{"compound": "HfWV2S8", "space_group": "P2/m", "method": "DFT (r2SCAN)", "remark": "doubtful: it includes the strain energy of another functional's geometry", "enthalpy of formation [eV per atom]": -0.91}
{"compound": "rhombohedral strontium aluminum hafnium oxide (SrAl2HfO6)", "space_group": "R32, rhombohedral", "method": "TPSS", "remark": "doubtful: it includes the strain energy of another functional's geometry", "enthalpy of formation [eV per atom]": -3.11}
{"compound": "orthorhombic intermetallic FeMnPtNi", "space_group": "Pmmm, orthorhombic", "method": "DFT (PBE)", "remark": "not the ground state; doubtful: it includes the strain energy of another functional's geometry", "enthalpy of formation [eV per atom]": -0.12}
{"compound": "IrIn6Ge2O8", "space_group": "Fm-3m", "method": "SevenNet-0 (machine-learned potential)", "enthalpy of formation [eV per atom]": -1.30}
{"compound": "rhombohedral ordered LiTa0.5Nb0.5O3", "space_group": "R3, rhombohedral", "method": "DFT (r2SCAN)", "remark": "doubtful: it includes the strain energy of another functional's geometry", "enthalpy of formation [eV per atom]": -2.87}
{"compound": "tetragonal lanthanum nickel phosphide (LaNi2P2)", "space_group": "I4/mmm, tetragonal", "method": "DFT (r2SCAN)", "remark": "doubtful: it includes the strain energy of another functional's geometry", "enthalpy of formation [eV per atom]": -1.06}
{"compound": "cubic intermetallic PdAu", "space_group": "Fd-3m, cubic", "method": "MACE-MPA-0 (machine-learned potential)", "enthalpy of formation [eV per atom]": -0.06}
{"compound": "trigonal Cu2MgSiO4", "space_group": "P-3m1, trigonal", "method": "SevenNet-0 (machine-learned potential)", "enthalpy of formation [eV per atom]": -1.38}